Calculated properties

When a Ga atom (bonded to 4 O; 3.46 Å from the defect) at an O vacancy holding one H (charge +1; as H on metal; the missing O was bonded to 1 Ga and 2 Zn; nearest metals Zn at 1.8 Å, Zn at 2.6 Å, Ga at 3.5 Å, Zn at 3.6 Å and Zn at 3.6 Å) in InGaZnO4 (amorphous) is calculated with LAK on r2SCAN geometries (remark: such values missed their lab check; a learned potential made the glass; includes a lasting rearrangement of the glass), the C_Q (e²qQ/h) of ⁷¹Ga is 8.0 MHz.